Within r2SCAN+rVV10, Li2Pd2Si (Fddd) is found to have a G-modulus of 34 GPa and a Young modulus of 93 GPa. Within DFT (r2SCAN), MgP4 (P21/c, no. 14) is found to have a magnetic moment of 0.0 μ_B/atom. Within Boltzmann equation in r2SCAN+rVV10, LaNdSe3 (Pnma) is found to have an off-diagonal fraction κ_OD/κ_L at room temperature (BTE, r2SCAN) of 8.52 %, a r2SCAN Boltzmann-transport lattice thermal conductivity anisotropy (highest/lowest direction) at room temperature of 2.05, a minimum over directions of the lattice thermal conductivity κ_l at room temperature from r2SCAN Boltzmann transport of 1.49 W/(m·K), a mean fractional phonon linewidth at room temperature from r²SCAN Boltzmann transport calculations of 1.19 % and an average lattice thermal conductivity at room temperature (r2SCAN+rVV10) of 2.2 W/(m·K). TlNbB2O6 (Pna21, no. 33) was studied in DFT (r2SCAN), where its calculated electronic band gap equals 3.9 eV. Within hybrid DFT (HSE06), Mg2SnS4 (Pnma) is found to have a calculated E_g (direct) of 3.24 eV and a calculated band gap including spin-orbit coupling of 3.22 eV. In experiments on it, the band gap is 2.05 eV (orthorhombic, approximate). Within DFT (r2SCAN), YScO2(O2) (Cm, no. 8) is found to have a formation energy of -3.2 eV per atom. Within DFT (r2SCAN), Rb3AgSi4 (Pmmn, no. 59) is found to have a G-modulus of 11 GPa and a Young modulus of 28 GPa. laihunite (Fe3Si2O8) was studied in r2SCAN+U, where its bulk modulus K equals 131 GPa. Within r2SCAN, harmonic, TiV2O7 (Pa-3, no. 205) is found to have a lowest Γ-point optical phonon frequency (r2SCAN, negative if imaginary) of 67 cm⁻¹, a frequency of the top phonon branch at Γ at the r2SCAN level, ignoring LO-TO splitting of 1049 cm⁻¹, a lowest cell-doubling phonon frequency (r2SCAN, negative if imaginary) of 1 cm⁻¹, a frequency of the leading phonon instability in r²SCAN (negative, 0 if no mode is unstable) of 0 cm⁻¹, a highest lattice vibrational frequency from the r2SCAN meta-GGA of 1050 cm⁻¹ and a ⟨ω_ph⟩ (r2SCAN) of 395 cm⁻¹. Sr6In2N (Fm-3m) was studied in DFT (r2SCAN), where its maximum on-site magnetic moment equals 0.31 Bohr magnetons, its magnetisation μ_0M equals 0.09 T and its magnitude of the spin polarisation of the Fermi-level density of states equals 31 %. Sc3Pd4Ge4 (Immm, no. 71) (spin-orbit: if heavy) was studied in DFT (r2SCAN), where its line resistivity at 8 nm linewidth and 300 K (square cross-section, r2SCAN with any spin-orbit coupling correction) equals 64.6 μΩ·cm. CdZnSe2 (P-4m2) was studied in r2SCAN with independent particles and HSE06's gap, where its polarization anisotropy of the absorption onset equals 0.12 eV and its electronic contribution to the relative permittivity at the independent-particle level equals 6.16. Within G₀W₀@r2SCAN, ZnAl2GeN4 (Pmn21, no. 31) is found to have a G₀W₀ conduction-band complexity factor of 1, a m_e* (G0W0, lightest direction) of 0.26 m_0, a G₀W₀ conduction-band effective mass in the heavy-mass direction of 0.27 m_0, an assured Fermi surface complexity factor for electrons from G0W0 of 1 and an assured DOS mass m_d* for electrons from G₀W₀ of 0.26 m_0. Within DFT (r2SCAN), Zr2WSi2 (P4/mbm) is found to have a bulk modulus K of 181 GPa. CuCd2AlSe2S2 (Cm, no. 8) was studied in strained cells' levels (r2SCAN, without spin-orbit coupling), where its conduction-band deformation potential equals 4.2 eV. thortveitite-type Ca2As2O7 (C2/m, no. 12) was studied in hybrid DFT (HSE06), where its formation energy equals -2.2 eV per atom. Within r2SCAN, from the Fermi surface, Ti3V (Cmcm, no. 63) is found to have a ⟨ω_p⟩ of 3.10 eV. Within r2SCAN+D4, GeSiSe3 (201) (C2/m, no. 12) is found to have a surface formation energy of 0.2 J/m². Within strained cells' stresses (r2SCAN+rVV10), BiInSe3 (R3m, no. 160) is found to have a longitudinal modulus used as AMSET input of 55 GPa. cubic pyrochlore Sc2Ge2O7 (111) was studied in r2SCAN+rVV10 (remark: may be polar), where its surface formation energy equals 2.2 J/m². Zr3TlS (Cmcm, no. 63) was studied in DFT (r2SCAN), where its formation energy equals -0.9 eV per atom. Ti7TaN8 (Fm-3m, no. 225) was studied in DFT (r2SCAN), where its formation energy equals -1.8 eV per atom. C54 TiSi2 (001) was studied in DFT (r2SCAN), where its surface formation energy equals 2.0 J/m². rock-salt MgS (Fm-3m) was studied in DD-r2SCANH, where its DD-r2SCANH minimum direct gap minus fundamental gap equals 1.14 eV.